## hcp Al (P63/mmc), +3% shear strain between [1-100] and [11-20]
PET-OMAD-S (machine-learned potential) results
remark: without LO-TO splitting
highest zone-center phonon frequency: 307 cm-1

## ReMoS3Se (P3m1)
PBE+D3(BJ) results
volume: 17.5 Å³/atom

## Bi2Te3, sheet, +0.75% biaxial strain in its plane
LDA results
lowest optical phonon at the zone centre (negative if imaginary): 40.47 cm⁻¹

## TaScGe4 (F222)
r2SCAN results
density of states within about 0.2 eV of the Fermi level: 0.325 states/eV per atom